Calculated properties

Compound	Symmetry	Functional	Remark	Formation energy per atom [eV atom⁻¹]
SnSi₂CGe₂	I-4m2, No. 119	PET-OMAD-S (machine-learned potential)	-	0.36
tetragonal sodium tetrathioantimonate	-	revPBE	doubtful: it includes the strain energy of another functional's geometry	-0.75
niobium(IV) selenide	P6₃/mmc, No. 194	optB88-vdW	doubtful: it includes the strain energy of another functional's geometry	-0.83
CdSnS₂	R3m, No. 160	revTPSS	doubtful: it includes the strain energy of another functional's geometry	-0.30